DFT results

## MnRhVO6 (P-31c)
r2SCAN+U results
in-plane (ab) hole effective mass: 4.8 mₑ
m<sub>h</sub>* along c: 3.3 mₑ

## C<sub>28</sub>H<sub>24</sub>Cu<sub>2</sub>N<sub>6</sub>O<sub>12</sub> (No. 2)
r2SCAN+rVV10 results
m*<sub>h</sub> (16° off [1−10]): 12 mₑ
m*<sub>h</sub> (21° off [101]): 14 mₑ
m*<sub>h</sub> (12° off [11−1]): 26 mₑ

## SnTi<sub>3</sub>Ca<sub>4</sub>Si<sub>4</sub>O<sub>20</sub> (No. 2)
r²SCAN results
m*<sub>h</sub> (6° off [110]): 2.5 mₑ
m<sub>h</sub>* (19° from c*): 6.7 mₑ
m*<sub>h</sub> (18° off [1−10]): 16 mₑ

## NbIrZnO<sub>6</sub> (No. 102)
r²SCAN results
in-plane (ab) hole effective mass: 7.3 mₑ
m<sub>h</sub>* along c: 1.3 mₑ

## Ba6SrZr(BO3)6 (R-3)
r²SCAN results
in-plane (ab) hole effective mass: 8.7 mₑ
m<sub>h</sub>* along c: 6.0 mₑ

## TlAuVCl6 (P1)
r2SCAN+U+rVV10 results
m*<sub>h</sub> (10° off [011]): 1.5 mₑ
effective mass of holes at 9° to the bc-plane normal: 2.7 mₑ
m*<sub>h</sub> (9° off [01−1]): 11 mₑ

## ZrNa<sub>2</sub>Sb<sub>2</sub>Se<sub>6</sub> (No. 12)
r2SCAN+rVV10 results
effective hole mass parallel to b: 0.14 mₑ
m* of holes at 7° from the a-axis: 0.32 mₑ
m<sub>h</sub>* (7° from c*): 2.1 mₑ

## NbPuSr<sub>2</sub>O<sub>6</sub> (No. 12)
r²SCAN results
effective mass of holes at 18° to the bc-plane normal: 6.1 mₑ
effective hole mass parallel to b: 12 mₑ
m<sub>h</sub> at 18° to [001]: 12 mₑ

## Pu<sub>2</sub>InK<sub>3</sub>O<sub>9</sub> (No. 164)
r²SCAN results
in-plane (ab) hole effective mass: 16 mₑ
m<sub>h</sub>* along c: 7.7 mₑ

## MnSr<sub>5</sub>S<sub>6</sub> (No. 12)
r2SCAN+rVV10 results
m* of holes at 14° from the a-axis: 7.6 mₑ
effective hole mass parallel to b: 21 mₑ
m<sub>h</sub>* (14° from c*): 29 mₑ

## ScAs<sub>3</sub>S<sub>6</sub> (No. 11)
r2SCAN+rVV10 results
effective hole mass parallel to b: 0.91 mₑ
m<sub>h</sub> at 28° to [001]: 1.1 mₑ
effective mass of holes at 28° to the bc-plane normal: 2.5 mₑ

## Cs<sub>3</sub>P<sub>2</sub>Cl<sub>9</sub> (No. 164)
r2SCAN+rVV10 results
in-plane (ab) hole effective mass: 1.4 mₑ
m<sub>h</sub>* along c: 0.60 mₑ

## SnCuGd<sub>3</sub>S<sub>7</sub> (No. 173)
r²SCAN results
in-plane (ab) hole effective mass: 1.1 mₑ
m<sub>h</sub>* along c: 3.0 mₑ

## La<sub>5</sub>C<sub>2</sub>Br<sub>9</sub> (No. 62)
r2SCAN+rVV10 results
m<sub>h</sub>* along c: 2.0 mₑ
hole effective mass along a: 2.4 mₑ
effective hole mass parallel to b: 4.1 mₑ

## Sn<sub>2</sub>SrF<sub>11</sub> (No. 65)
r²SCAN results
m<sub>h</sub>* along c: 1.8 mₑ
effective hole mass parallel to b: 5.3 mₑ
hole effective mass along a: 26 mₑ

## C<sub>22</sub>H<sub>32</sub>N<sub>4</sub>O<sub>4</sub> (No. 2)
r2SCAN+rVV10 results
m* of holes at 2° from the a-axis: 4.5 mₑ
hole effective mass m<sub>h</sub>* at 10° from the b* axis: 32 mₑ

## double perovskite OsScCa<sub>2</sub>O<sub>6</sub>
r²SCAN results
effective hole mass parallel to b: 2.0 mₑ
m* of holes at 3° from the a-axis: 2.3 mₑ
m<sub>h</sub>* (3° from c*): 20 mₑ

## MnK<sub>2</sub>CsH<sub>6</sub> (No. 139)
r²SCAN results
in-plane (ab) hole effective mass: 29 mₑ
m<sub>h</sub>* along c: 14 mₑ

## CeCaK<sub>2</sub>O<sub>4</sub> (No. 10)
r²SCAN results
m*<sub>h</sub> (14° off [10−1]): 1.3 mₑ
effective hole mass parallel to b: 5.1 mₑ
m*<sub>h</sub> (10° off [101]): 8.2 mₑ

## carbon tetrafluoride (No. 15)
r2SCAN+rVV10 results
effective hole mass parallel to b: 10 mₑ
m* of holes at 14° from the a-axis: 17 mₑ
m<sub>h</sub>* (14° from c*): 47 mₑ

## Zn2AlCr3S8 (R-3m)
r²SCAN results
in-plane (ab) hole effective mass: 2.3 mₑ
m<sub>h</sub>* along c: 2.1 mₑ

## ZrNa<sub>2</sub>Si<sub>4</sub>O<sub>11</sub> (No. 15)
r²SCAN results
m<sub>h</sub> at 7° to [001]: 4.2 mₑ
effective hole mass parallel to b: 4.3 mₑ
effective mass of holes at 7° to the bc-plane normal: 16 mₑ

## calcium orthoborate (No. 58)
r²SCAN results
hole effective mass along a: 3.8 mₑ
m<sub>h</sub>* along c: 4.3 mₑ
effective hole mass parallel to b: 10 mₑ

## ZrCaLi<sub>2</sub>Cl<sub>8</sub> (No. 2)
r2SCAN+rVV10 results
m*<sub>h</sub> (11° off [110]): 2.9 mₑ
m*<sub>h</sub> (16° off [1−10]): 6.7 mₑ
m<sub>h</sub>* (11° from c*): 15 mₑ

## TlLi<sub>2</sub>CsBr<sub>6</sub> (No. 1)
r2SCAN+rVV10 results
m*<sub>h</sub> (2° off [110]): 1.7 mₑ
m<sub>h</sub>* (3° from c*): 5.2 mₑ
m*<sub>h</sub> (2° off [1−10]): 5.9 mₑ

## C<sub>8</sub>H<sub>12</sub>Br<sub>2</sub>O<sub>4</sub> (No. 14)
r2SCAN+rVV10 results
effective hole mass parallel to b: 5.1 mₑ
m* of holes at 25° from the a-axis: 6.0 mₑ
m*<sub>h</sub> (3° off [101]): 18 mₑ

## Sr<sub>6</sub>YMnB<sub>6</sub>O<sub>18</sub> (No. 2)
r2SCAN+U results
m<sub>h</sub> at 9° to [001]: 7.3 mₑ
effective mass of holes at 17° to the bc-plane normal: 26 mₑ

## Na3MnV3S8 (R-3m)
r²SCAN results
in-plane (ab) hole effective mass: 3.0 mₑ
m<sub>h</sub>* along c: 2.3 mₑ

## Rb3Sc2PuS6 (C2/m)
r2SCAN+rVV10 results
hole effective mass along a: 27 mₑ
effective hole mass parallel to b: 31 mₑ

## Ti<sub>4</sub>Ca<sub>4</sub>O<sub>11</sub> (No. 6)
r2SCAN+U results
m*<sub>h</sub> (7° off [10−1]): 5.5 mₑ
effective hole mass parallel to b: 5.9 mₑ
m*<sub>h</sub> (6° off [101]): 8.2 mₑ

## Li2FeCl4 (Cmmm)
r2SCAN+U results
m<sub>h</sub>* along c: 7.4 mₑ
hole effective mass along a: 44 mₑ

## AgKSeF<sub>6</sub> (No. 149)
r²SCAN results
in-plane (ab) hole effective mass: 30 mₑ